orthorhombic Ti2Ga in Cmcm, (001) facet, 4.5-Å-thick slab / DFT (LDA) / DOS within ~0.2 eV of E_F 1.722 states/eV per atom